DFT results

Crystal, Symmetry, Method, Remark, Result
Ag7Pd2, P-62m, EAM (force field), -, G_Hill 29.50 GPa; polycrystalline Young's modulus (Hill) 81.15 GPa; C11 159.3 GPa; C12 88.84 GPa; C13 72.79 GPa; C33 189.7 GPa
Fe4Ga2InMgRu8, I4/mmm, MACE-MPA-0 (machine-learned potential), -, G_Hill 93.35 GPa; polycrystalline Young's modulus (Hill) 242.3 GPa; highest Gamma-point phonon wavenumber of the calculated cell 331.6 cm^-1; enthalpy of mixing ΔH_mix from the P4/mmm end members Fe2Ru4InGa and Fe2Ru4MgGa -1.737 meV/atom; νH 0.298; longitudinal sound speed in the polycrystalline material 5.784 km s⁻¹
BaBiCl5ILi, P1, GGA-PBEsol, -, G_Hill 8.06 GPa; polycrystalline Young's modulus (Hill) 21.66 GPa; highest Gamma-point phonon wavenumber of the calculated cell 261.8 cm^-1; enthalpy of mixing ΔH_mix from the P312 end members LiBaBiCl6 and LiBaBiI6 -4.196 meV/atom; νH 0.344; longitudinal sound speed in the polycrystalline material 2.924 km s⁻¹
Au2RhZn3, P4/mmm, PET-OMat-S (machine-learned potential), -, G_Hill 33.72 GPa; polycrystalline Young's modulus (Hill) 92.66 GPa; C11 154.4 GPa; C12 108.3 GPa; C13 110.0 GPa; C33 138.0 GPa
As2Ga3InSb2, Cm, PET-OMat-S (machine-learned potential), -, G_Hill 27.66 GPa; polycrystalline Young's modulus (Hill) 69.28 GPa; highest Gamma-point phonon wavenumber of the calculated cell 221.2 cm^-1; νH 0.252; calculated Vickers hardness (empirical relation) 4.177 GPa; longitudinal sound speed in the polycrystalline material 3.992 km s⁻¹
I5In4Tl, Immm, GGA-PBEsol, -, "G_Hill 7.24 GPa; polycrystalline Young's modulus (Hill) 19.15 GPa; νH 0.322; longitudinal sound speed in the polycrystalline material 2.252 km s⁻¹; speed of sound (shear waves, polycrystal) 1.154 km s⁻¹"
NaAgTeI6, R3, PET-OMat-S+D3(BJ) (machine-learned potential), -, G_Hill 7.38 GPa; polycrystalline Young's modulus (Hill) 18.96 GPa; highest Gamma-point phonon wavenumber of the calculated cell 165.2 cm^-1; enthalpy of mixing ΔH_mix from the R-3 end members Ag2TeI6 and Na2TeI6 2.929 meV/atom; νH 0.285
CN2Nb2Ti, I4/mmm, MACE-MPA-0 (machine-learned potential), -, G_Hill 95.83 GPa; polycrystalline Young's modulus (Hill) 258.5 GPa; C11 476.3 GPa; C12 297.3 GPa; C13 147.1 GPa; C33 456.2 GPa
As8Co3FeRh4, Cm, PET-OMat-S (machine-learned potential), -, G_Hill 61.88 GPa; polycrystalline Young's modulus (Hill) 163.0 GPa; highest Gamma-point phonon wavenumber of the calculated cell 287.2 cm^-1; enthalpy of mixing ΔH_mix from the Pmn21 end members CoRhAs2 and FeRhAs2 -2.655 meV/atom; νH 0.317; longitudinal sound speed in the polycrystalline material 5.149 km s⁻¹
Rb2MgFeH6, P-3m1, HSE06, -, G_Hill 14.26 GPa; polycrystalline Young's modulus (Hill) 35.42 GPa; C11 39.58 GPa; C12 13.40 GPa; C13 -0.89 GPa; C33 117.1 GPa
Ag7AuCuSn2, Cm, PET-OMat-S (machine-learned potential), -, "G_Hill 15.73 GPa; polycrystalline Young's modulus (Hill) 44.40 GPa; highest Gamma-point phonon wavenumber of the calculated cell 141.9 cm^-1; νH 0.411; longitudinal sound speed in the polycrystalline material 3.188 km s⁻¹; speed of sound (shear waves, polycrystal) 1.237 km s⁻¹"
Cu12AlAg3, Immm, EAM (force field), doubtful: it relaxed to a cell whose proportions differ from the given one's by over 8%, "G_Hill 23.97 GPa; polycrystalline Young's modulus (Hill) 67.35 GPa; highest Gamma-point phonon wavenumber of the calculated cell 285.5 cm^-1; νH 0.405; longitudinal sound speed in the polycrystalline material 4.187 km s⁻¹; speed of sound (shear waves, polycrystal) 1.672 km s⁻¹"
Al5NiRu4, P4/mmm, MACE-MPA-0 (machine-learned potential), -, G_Hill 113.0 GPa; polycrystalline Young's modulus (Hill) 281.4 GPa; C11 336.0 GPa; C12 113.5 GPa; C13 104.6 GPa; C33 339.9 GPa
Y2CS, P63/mmc, SevenNet-0 (machine-learned potential), -, G_Hill 56.69 GPa; polycrystalline Young's modulus (Hill) 143.9 GPa; C11 173.4 GPa; C12 69.46 GPa; C13 63.47 GPa; C33 196.8 GPa
CTiV2, Cmcm, SevenNet-0 (machine-learned potential), -, "G_Hill 69.83 GPa; polycrystalline Young's modulus (Hill) 187.8 GPa; νH 0.345; longitudinal sound speed in the polycrystalline material 7.122 km s⁻¹; speed of sound (shear waves, polycrystal) 3.466 km s⁻¹; ΘD (elastic) 512.9 K"
CdHg3Se3Te, R3m, PET-OMAD-S (machine-learned potential), -, G_Hill 13.39 GPa; polycrystalline Young's modulus (Hill) 36.69 GPa; C11 69.83 GPa; C12 36.87 GPa; C13 33.94 GPa; C33 74.85 GPa
CLa2Se, R-3m, GGA-PBEsol, -, G_Hill 45.54 GPa; polycrystalline Young's modulus (Hill) 115.8 GPa; C11 137.9 GPa; C12 55.57 GPa; C13 57.36 GPa; C33 143.3 GPa
LaPrLi2In10, I4/mmm, MACE-MPA-0 (machine-learned potential), -, G_Hill 23.63 GPa; polycrystalline Young's modulus (Hill) 58.51 GPa; highest Gamma-point phonon wavenumber of the calculated cell 354.2 cm^-1; enthalpy of mixing ΔH_mix from the P4/mmm end members LaLiIn5 and PrLiIn5 0.230 meV/atom; νH 0.238; longitudinal sound speed in the polycrystalline material 3.197 km s⁻¹
Ca4MgCdP2As2, Cm, PET-MAD-S 1.6 (machine-learned potential), -, G_Hill 33.32 GPa; polycrystalline Young's modulus (Hill) 81.52 GPa; highest Gamma-point phonon wavenumber of the calculated cell 352.2 cm^-1; enthalpy of mixing ΔH_mix from the Cmc21 end members Ca2MgPAs and Ca2CdPAs -0.337 meV/atom; νH 0.223; longitudinal sound speed in the polycrystalline material 5.207 km s⁻¹
As4BaCo6, I4/mmm, SevenNet-0 (machine-learned potential), -, G_Hill 32.66 GPa; polycrystalline Young's modulus (Hill) 88.72 GPa; C11 160.9 GPa; C12 73.49 GPa; C13 87.94 GPa; C33 123.5 GPa
Mg3SSe4Zn2, C2, PET-MAD-S 1.6 (machine-learned potential), -, G_Hill 22.34 GPa; polycrystalline Young's modulus (Hill) 59.01 GPa; highest Gamma-point phonon wavenumber of the calculated cell 332.0 cm^-1; enthalpy of mixing ΔH_mix from the I-4 end members Zn5SSe4 and Mg5SSe4 13.40 meV/atom; νH 0.321; longitudinal sound speed in the polycrystalline material 4.720 km s⁻¹
Nb5Ta3, P4/mmm, MACE-MPA-0 (machine-learned potential), -, G_Hill 10.79 GPa; polycrystalline Young's modulus (Hill) 31.70 GPa; C11 227.9 GPa; C12 139.1 GPa; C13 139.2 GPa; C33 235.5 GPa
InSn4Ti4Tl3, Cm, PET-OMat-S (machine-learned potential), -, "G_Hill 20.06 GPa; polycrystalline Young's modulus (Hill) 53.92 GPa; highest Gamma-point phonon wavenumber of the calculated cell 206.0 cm^-1; νH 0.344; longitudinal sound speed in the polycrystalline material 3.106 km s⁻¹; speed of sound (shear waves, polycrystal) 1.515 km s⁻¹"
Cd2S2TeZn, P3m1, Stillinger-Weber (force field), -, G_Hill 32.75 GPa; polycrystalline Young's modulus (Hill) 84.71 GPa; C11 120.9 GPa; C12 51.20 GPa; C13 40.37 GPa; C33 110.6 GPa
La3Au2As4, C2/m, MACE-MPA-0 (machine-learned potential), -, "G_Hill 23.76 GPa; polycrystalline Young's modulus (Hill) 63.36 GPa; νH 0.333; longitudinal sound speed in the polycrystalline material 3.420 km s⁻¹; speed of sound (shear waves, polycrystal) 1.710 km s⁻¹; ΘD (elastic) 194.8 K"
AgAlCd2S4, I-42m, GGA-PBEsol, -, G_Hill 19.33 GPa; polycrystalline Young's modulus (Hill) 52.90 GPa; C11 83.74 GPa; C12 59.61 GPa; C13 59.15 GPa
BiPd2, P-62m, PET-MAD-S 1.6 (machine-learned potential), -, G_Hill 14.76 GPa; polycrystalline Young's modulus (Hill) 42.39 GPa; C11 152.9 GPa; C12 119.4 GPa; C13 94.84 GPa; C33 112.5 GPa
Ta4W3Mo4, C2/m, EAM (force field), -, "G_Hill 107.9 GPa; polycrystalline Young's modulus (Hill) 282.4 GPa; νH 0.309; longitudinal sound speed in the polycrystalline material 5.072 km s⁻¹; speed of sound (shear waves, polycrystal) 2.665 km s⁻¹; ΘD (elastic) 348.6 K"
Au7CdAg2, C2/m, PET-MAD-S 1.6 (machine-learned potential), -, G_Hill 22.99 GPa; polycrystalline Young's modulus (Hill) 64.34 GPa; highest Gamma-point phonon wavenumber of the calculated cell 139.9 cm^-1; enthalpy of mixing ΔH_mix from the C2/m end members Au7Ag3 and Au7Cd3 -11.78 meV/atom; νH 0.399; longitudinal sound speed in the polycrystalline material 2.942 km s⁻¹
Ca2SnTe3, Immm, PBE0, -, "G_Hill 24.81 GPa; polycrystalline Young's modulus (Hill) 61.97 GPa; νH 0.249; longitudinal sound speed in the polycrystalline material 3.878 km s⁻¹; speed of sound (shear waves, polycrystal) 2.243 km s⁻¹; ΘD (elastic) 231.9 K"
Ga3MnNi2, P4/mmm, PET-OMat-S (machine-learned potential), -, G_Hill 49.49 GPa; polycrystalline Young's modulus (Hill) 132.6 GPa; C11 192.1 GPa; C12 94.79 GPa; C13 126.6 GPa; C33 158.1 GPa
Ge2Ru4SiTi, Pmmm, MACE-MPA-0 (machine-learned potential), -, G_Hill 110.3 GPa; polycrystalline Young's modulus (Hill) 290.5 GPa; highest Gamma-point phonon wavenumber of the calculated cell 316.1 cm^-1; enthalpy of mixing ΔH_mix from the Pmmm end members TiRu4Si3 and TiRu4Ge3 13.60 meV/atom; νH 0.316; longitudinal sound speed in the polycrystalline material 6.554 km s⁻¹